Calculated properties

crystal  space group  case  functional  work function Φ [eV]  experimental value
α-Al(111)  -  slab thickness = 7.0 Å  PBE  3.75  work function 4.24 eV (fcc, single crystal, (111) face)
D019 Mg$_{3}$Sn(0001)  -  slab thickness = 15.6 Å  PBEsol  3.74  -
δ′-Ti2N  I41/amd  (001) surface, 8.8 Å film  r2SCAN  3.60  -
CoAg(11$\bar{2}$0)  P$\bar{6}$m2  slab thickness = 8.0 Å  PBE  3.96  -
Fe$_{2}$RuPb(110)  Fm$\bar{3}$m  slab thickness = 8.7 Å  PBE  4.25  -
W3MoSi8  Immm  (010) surface, 11.7 Å film  PBEsol  4.52  -
Si$_{5}$C  -  film with its surfaces parallel to the (11$\bar{2}$0) planes, slab thickness ca. 7 Å, Miller indices {110} in the underlying cubic lattice, Sn substitution at the outermost Si positions  PBE  4.28  -
NbMoS$_{4}$  Cm  nanosheet, 1 ML  r2SCAN+rVV10  6.17  -